Simulation summary

| Formula | Symmetry | Method | Result |
|---|---|---|---|
| ZrV2Se4 | Cm | r2SCAN and PBEsol+U | effective e$_{33}$ along the optimum direction 0.53 C/m²; longitudinal d$_{max}$ 5.3 pC/N; largest shear piezoelectric strain coefficient 7.0 pC/N; magnitude of the hydrostatic piezoelectric coefficient d$_{h}$ 0.6 pC/N; longitudinal g$_{max}$ 32.6 mV m/N; largest squared electromechanical coupling coefficient for thickness vibration 1.3 % |
| AuBrF$_{6}$ | P2$_{1}$ | r2SCAN+rVV10 and r2SCAN | effective e$_{33}$ along the optimum direction 0.10 C/m² |
| TeOF$_{2}$ | P2$_{1}$ | r2SCAN | effective e$_{33}$ along the optimum direction 0.45 C/m²; longitudinal g$_{max}$ 330 mV m/N; largest squared electromechanical coupling coefficient for thickness vibration 7.6 %; square of the largest thickness-shear coupling factor k 27.6 %; largest effective transverse piezoelectric coefficient of a clamped film 0.90 C/m²; maximum piezoelectric energy-harvesting figure of merit (FOM) 6.4 GPa |
| ordered Mg$_{0.75}$Cd$_{0.25}$Se | P$\bar{4}$3m | r2SCAN+rVV10 and r2SCAN | effective e$_{33}$ along the optimum direction 0.28 C/m²; longitudinal d$_{max}$ 5.7 pC/N; largest shear piezoelectric strain coefficient 9.8 pC/N; magnitude of the hydrostatic piezoelectric coefficient d$_{h}$ 0.0 pC/N; longitudinal g$_{max}$ 84.8 mV m/N; largest squared electromechanical coupling coefficient for thickness vibration 1.4 % |
| InGa$_{2}$Sb$_{3}$ | Cc | r2SCAN+rVV10 and r2SCAN | effective e$_{33}$ along the optimum direction 0.24 C/m²; longitudinal d$_{max}$ 3.2 pC/N; largest shear piezoelectric strain coefficient 5.5 pC/N; magnitude of the hydrostatic piezoelectric coefficient d$_{h}$ 0.0 pC/N; longitudinal g$_{max}$ 20.6 mV m/N; largest squared electromechanical coupling coefficient for thickness vibration 0.4 % |
| ZnBeS2 | I-42d | r2SCAN | effective e$_{33}$ along the optimum direction 0.01 C/m²; longitudinal d$_{max}$ 0.1 pC/N; largest shear piezoelectric strain coefficient 0.5 pC/N; magnitude of the hydrostatic piezoelectric coefficient d$_{h}$ 0.0 pC/N; longitudinal g$_{max}$ 1.6 mV m/N; largest squared electromechanical coupling coefficient for thickness vibration 0.0 % |
| MgHgSe2 | I-42d | r2SCAN+rVV10 and r2SCAN | effective e$_{33}$ along the optimum direction 0.33 C/m²; longitudinal d$_{max}$ 7.6 pC/N; largest shear piezoelectric strain coefficient 13.3 pC/N; magnitude of the hydrostatic piezoelectric coefficient d$_{h}$ 0.0 pC/N; longitudinal g$_{max}$ 65.4 mV m/N; largest squared electromechanical coupling coefficient for thickness vibration 1.2 % |
| Cu$_{2}$CdSiSe$_{2}$S$_{2}$ | Fmm2 | r2SCAN | effective e$_{33}$ along the optimum direction 0.34 C/m²; longitudinal d$_{max}$ 4.1 pC/N; largest shear piezoelectric strain coefficient 7.7 pC/N; magnitude of the hydrostatic piezoelectric coefficient d$_{h}$ 1.5 pC/N; longitudinal g$_{max}$ 44.1 mV m/N; largest squared electromechanical coupling coefficient for thickness vibration 1.0 % |
| SrBi$_{5}$O$_{9}$ | P1 | r2SCAN+rVV10 and HSE06 | effective e$_{33}$ along the optimum direction 2.56 C/m²; magnitude of the hydrostatic piezoelectric coefficient d$_{h}$ 25.7 pC/N; longitudinal g$_{max}$ 81.7 mV m/N; largest squared electromechanical coupling coefficient for thickness vibration 12.8 % |
| GeSbF5 | P1 | r2SCAN+rVV10 and r2SCAN | effective e$_{33}$ along the optimum direction 1.23 C/m²; longitudinal d$_{max}$ 48.2 pC/N; largest shear piezoelectric strain coefficient 99.5 pC/N; magnitude of the hydrostatic piezoelectric coefficient d$_{h}$ 36.9 pC/N; longitudinal g$_{max}$ 413 mV m/N; largest squared electromechanical coupling coefficient for thickness vibration 44.2 % |
| Ti$_{2}$Pt$_{2}$InSb | I$\bar{4}$2d | r2SCAN | effective e$_{33}$ along the optimum direction 0.60 C/m²; longitudinal d$_{max}$ 4.5 pC/N; largest shear piezoelectric strain coefficient 7.8 pC/N; magnitude of the hydrostatic piezoelectric coefficient d$_{h}$ 0.0 pC/N; longitudinal g$_{max}$ 19.9 mV m/N; largest squared electromechanical coupling coefficient for thickness vibration 0.7 % |
| CaLaMnCrO$_{6}$ | Pc | r2SCAN+U and HSE06 | effective e$_{33}$ along the optimum direction 0.28 C/m²; longitudinal d$_{max}$ 1.6 pC/N; largest shear piezoelectric strain coefficient 2.2 pC/N; magnitude of the hydrostatic piezoelectric coefficient d$_{h}$ 0.3 pC/N; longitudinal g$_{max}$ 8.2 mV m/N; largest squared electromechanical coupling coefficient for thickness vibration 0.1 % |
| PbNi(SeO3)2 | Cmc21 | r2SCAN+U and HSE06 | effective e$_{33}$ along the optimum direction 1.38 C/m²; longitudinal d$_{max}$ 33.0 pC/N; largest shear piezoelectric strain coefficient 85.2 pC/N; magnitude of the hydrostatic piezoelectric coefficient d$_{h}$ 2.7 pC/N; longitudinal g$_{max}$ 149 mV m/N; largest squared electromechanical coupling coefficient for thickness vibration 8.2 % |
| ZnCoFe$_{4}$O$_{8}$ | F$\bar{4}$3m | r2SCAN+U and HSE06 | effective e$_{33}$ along the optimum direction 0.02 C/m²; longitudinal d$_{max}$ 0.1 pC/N; largest shear piezoelectric strain coefficient 0.2 pC/N; magnitude of the hydrostatic piezoelectric coefficient d$_{h}$ 0.0 pC/N; longitudinal g$_{max}$ 0.8 mV m/N; largest squared electromechanical coupling coefficient for thickness vibration 0.0 % |
| Al$_{2}$CO | Pna2$_{1}$ | r2SCAN | effective e$_{33}$ along the optimum direction 1.46 C/m²; longitudinal d$_{max}$ 7.0 pC/N; largest shear piezoelectric strain coefficient 7.8 pC/N; magnitude of the hydrostatic piezoelectric coefficient d$_{h}$ 2.1 pC/N; longitudinal g$_{max}$ 61.3 mV m/N; largest squared electromechanical coupling coefficient for thickness vibration 7.0 % |
| Ca4Mg3H14 | P-62m | r2SCAN | effective e$_{33}$ along the optimum direction 0.58 C/m²; longitudinal d$_{max}$ 8.5 pC/N; largest shear piezoelectric strain coefficient 16.9 pC/N; magnitude of the hydrostatic piezoelectric coefficient d$_{h}$ 0.0 pC/N; longitudinal g$_{max}$ 62.5 mV m/N; largest squared electromechanical coupling coefficient for thickness vibration 2.8 % |
| CuGaAlO$_{4}$ | P4$_{1}$22 | r2SCAN and HSE06 | effective e$_{33}$ along the optimum direction 0.00 C/m²; longitudinal d$_{max}$ 0.0 pC/N; largest shear piezoelectric strain coefficient 0.5 pC/N; magnitude of the hydrostatic piezoelectric coefficient d$_{h}$ 0.0 pC/N; longitudinal g$_{max}$ 0.0 mV m/N; largest squared electromechanical coupling coefficient for thickness vibration 0.0 % |
| ordered Sn$_{0.125}$Ge$_{0.875}$Te | R3m | r2SCAN+rVV10 and r2SCAN | effective e$_{33}$ along the optimum direction 2.66 C/m²; longitudinal d$_{max}$ 79.1 pC/N; largest shear piezoelectric strain coefficient 154 pC/N; magnitude of the hydrostatic piezoelectric coefficient d$_{h}$ 34.6 pC/N; longitudinal g$_{max}$ 124 mV m/N; largest squared electromechanical coupling coefficient for thickness vibration 18.6 % |
| GaAlCrF$_{6}$ | C2 | r2SCAN+U and HSE06 | effective e$_{33}$ along the optimum direction 0.43 C/m²; longitudinal d$_{max}$ 11.7 pC/N; largest shear piezoelectric strain coefficient 23.8 pC/N; magnitude of the hydrostatic piezoelectric coefficient d$_{h}$ 10.4 pC/N; longitudinal g$_{max}$ 165 mV m/N; largest squared electromechanical coupling coefficient for thickness vibration 4.6 % |
| Gd$_{2}$MoO$_{6}$ | I$\bar{4}$2m | r2SCAN and HSE06 | effective e$_{33}$ along the optimum direction 0.66 C/m²; magnitude of the hydrostatic piezoelectric coefficient d$_{h}$ 0.0 pC/N; longitudinal g$_{max}$ 175 mV m/N; largest squared electromechanical coupling coefficient for thickness vibration 2.2 %; largest effective transverse piezoelectric coefficient of a clamped film 1.48 C/m² |
| LaRhSbO6 | P312 | PBEsol+U | effective e$_{33}$ along the optimum direction 0.33 C/m²; longitudinal d$_{max}$ 3.8 pC/N; largest shear piezoelectric strain coefficient 8.3 pC/N; magnitude of the hydrostatic piezoelectric coefficient d$_{h}$ 0.0 pC/N; longitudinal g$_{max}$ 24.4 mV m/N; largest squared electromechanical coupling coefficient for thickness vibration 0.3 % |
| BaSr$_{2}$Mn$_{2}$Si$_{4}$O$_{14}$ | C2 | r2SCAN+U and HSE06 | effective e$_{33}$ along the optimum direction 0.47 C/m²; longitudinal d$_{max}$ 12.3 pC/N; largest shear piezoelectric strain coefficient 30.2 pC/N; magnitude of the hydrostatic piezoelectric coefficient d$_{h}$ 1.1 pC/N; longitudinal g$_{max}$ 139 mV m/N; largest squared electromechanical coupling coefficient for thickness vibration 1.7 % |
| AgCrP2Se6 | C2 | r2SCAN+rVV10 and PBEsol+U | effective e$_{33}$ along the optimum direction 0.06 C/m²; longitudinal d$_{max}$ 1.0 pC/N; largest shear piezoelectric strain coefficient 3.2 pC/N; magnitude of the hydrostatic piezoelectric coefficient d$_{h}$ 0.4 pC/N; longitudinal g$_{max}$ 7.0 mV m/N; largest squared electromechanical coupling coefficient for thickness vibration 0.0 % |
| beta-SnB$_{4}$O$_{7}$ | - | r2SCAN | effective e$_{33}$ along the optimum direction 1.76 C/m²; longitudinal d$_{max}$ 7.4 pC/N; largest shear piezoelectric strain coefficient 15.9 pC/N; magnitude of the hydrostatic piezoelectric coefficient d$_{h}$ 4.4 pC/N; longitudinal g$_{max}$ 33.5 mV m/N; largest squared electromechanical coupling coefficient for thickness vibration 4.9 % |